Calculated properties

B2GP-PLYP-D3(BJ)//ωB97X-D3(BJ) run on the gas-phase dissociation CoCl2(AsH3) → CoCl(AsH3) + Cl (remark: not checked against measurements) finished: bond cleavage energy at 0 K = 3.15 eV
B2GP-PLYP-D3(BJ)//ωB97X-D3(BJ) run on gas-phase bond fission of PCl2Br yielding PClBr + Cl (remark: not checked against measurements) finished: bond cleavage energy at 0 K = 3.15 eV
ωB97M-V//ωB97X-D3(BJ) run on SiCl3(NiPr2) → SiCl3 + NiPr2 (gas phase) (remark: not checked against measurements) finished: bond cleavage energy at 0 K = 4.19 eV
CCSD(T)//ωB97X-D3(BJ) run on gas-phase dissociation MeNO2 → CH2NO2 + H, parent molecule: nitromethane (remark: not checked against measurements) finished: bond cleavage energy at 0 K = 4.30 eV
B2GP-PLYP-D3(BJ)//ωB97X-D3(BJ) run on InCl2(NSi2H6) → InCl2 + NSi2H6 (gas phase) (remark: not checked against measurements) finished: bond cleavage energy at 0 K = 3.34 eV
PBE0-D3(BJ)//ωB97X-D3(BJ) run on gas-phase dissociation InMe2(CH2Ph) → InMe(CH2Ph) + CH3 (remark: not checked against measurements) finished: bond cleavage energy at 0 K = 2.53 eV
ωB97M-V//ωB97X-D3(BJ) run on the gas-phase dissociation GaOF → GaO + F (remark: not checked against measurements) finished: bond cleavage energy at 0 K = 4.57 eV
B2GP-PLYP-D3(BJ)//ωB97X-D3(BJ) run on gas-phase bond fission of CuO2 yielding CuO + O (remark: not checked against measurements; the double hybrid and the other functionals disagree; a ground state's spin is unsure) finished: bond cleavage energy at 0 K = 1.70 eV
CCSD(T)//ωB97X-D3(BJ) run on gas-phase bond fission of ReO2(NH2) yielding ReO(NH2) + O (remark: not checked against measurements; some of this molecule's thresholds have a large triples correction) finished: bond cleavage energy at 0 K = 7.29 eV
PBE0-D3(BJ)//ωB97X-D3(BJ) run on gas-phase dissociation GaH3(SMe2) → GaH2(SMe2) + H (remark: not checked against measurements) finished: bond cleavage energy at 0 K = 3.35 eV
PBE0-D3(BJ)//ωB97X-D3(BJ) run on gas-phase dissociation PGMEA → CH3OCH2CHCH3 + OAc, parent molecule: 1-methoxy-2-propyl acetate (remark: not checked against measurements) finished: bond cleavage energy at 0 K = 3.57 eV
PBE0-D3(BJ)//ωB97X-D3(BJ) run on gas-phase dissociation BCl2(NMe3) → BCl(NMe3) + Cl (remark: not checked against measurements) finished: bond cleavage energy at 0 K = 4.61 eV